First-principles data

r²SCANh gives cubic BIn26N27 [F-43m] a net magnetic moment μ of 0.00 μB/atom.

In the lab, FeLaO3 (Pnma) shows a saturation moment per atom of 0.0088 μB (orthorhombic perovskite, single crystal, in a saturating field, weak ferromagnetic moment of canted antiferromagnet). r²SCAN+U predicts that orthorhombic FeLaO3 [Pnma] has a net magnetic moment μ of 0.00 μB/atom.

r²SCAN+rVV10 gives trigonal ClIrPr [P-3m1] (remark: 4f moments left out) a net magnetic moment μ of 0.00 μB/atom.

r²SCAN+rVV10 predicts that tetragonal MoO6Sr2Zn has a net magnetic moment μ of 0.00 μB/atom.

DFT-PBEsol gives Ruddlesden-Popper Mo2O7Sr3 a net magnetic moment μ of 0.00 μB/atom.

DFT-r2SCAN gives tetragonal BTa2 [I4/mcm] a net magnetic moment μ of 0.00 μB/atom.

r²SCANh gives monoclinic Ga7La24LuO48 [Cm] a net magnetic moment μ of 0.00 μB/atom.

r²SCAN+rVV10 gives Bi3SeS3 [P21/m] a net magnetic moment μ of 0.00 μB/atom.

DFT-r2SCAN gives Sc2MgRh4Ge3 [P-4m2] a net magnetic moment μ of 0.00 μB/atom.

DFT-r2SCAN predicts that orthorhombic Ge3NdNi [Cmmm] (remark: 4f moments left out) has a net magnetic moment μ of 0.00 μB/atom.

r²SCAN+rVV10 predicts that NaAg4F5 [I4/m] has a net magnetic moment μ of 0.00 μB/atom.

DFT-r2SCAN gives rhombohedral Br12CoSc7 [R-3] a net magnetic moment μ of 0.00 μB/atom.

r²SCAN+rVV10 gives orthorhombic CuNb [Pmmn] a net magnetic moment μ of 0.00 μB/atom.

r²SCANh gives MnGe23O48 [C2] (remark: the magnetic order is undecided) a net magnetic moment μ of 0.04 μB/atom.

r²SCANh gives La3In2Ga3O12 [Ia-3d] a net magnetic moment μ of 0.00 μB/atom.

DFT-r2SCAN predicts that hexagonal InPdSm [P-62m] (remark: 4f moments left out) has a net magnetic moment μ of 0.00 μB/atom.

r²SCAN+rVV10 predicts that Ruddlesden-Popper Ca4O10Ti3 has a net magnetic moment μ of 0.00 μB/atom.

DFT (LDA) predicts that trigonal Ga2Sb2Te5 [P-3m1] has a net magnetic moment μ of 0.00 μB/atom.

r²SCAN+D4 predicts that rhombohedral AsSb2Se2 [R-3m] has a net magnetic moment μ of 0.00 μB/atom.

r²SCAN+rVV10 predicts that Cs2GeTe3 [C2/m] has a net magnetic moment μ of 0.00 μB/atom.

DFT-HSE06 gives monoclinic Bi4O18Si5Zr [Pm] a net magnetic moment μ of 0.00 μB/atom.

DFT-r2SCAN predicts that LiTi7Al24 [P4/mmm] has a net magnetic moment μ of 0.00 μB/atom.

DFT-r2SCAN predicts that La2B4O9 [P-1] has a net magnetic moment μ of 0.00 μB/atom.

DFT-r2SCAN predicts that hexagonal B2CeOs3 [P6/mmm] has a net magnetic moment μ of 0.00 μB/atom.